First-principles data

Compound & Case & Method & Remark & Bader charge of He [e] & Largest displacement of an atom of the glass [Å] & Strain energy of the glass [eV] \\
\hline
amorphous TiSi$_2$O$_6$ network & one He atom, lowest-energy interstitial site of one cell, centre 3.2 Å from the nearest pristine host atom, shortest contact with the host He···O 3.20 Å, static configuration & r2SCAN+rVV10 & a learned potential made the glass & -0.01 & 0.02 & 0.00 \\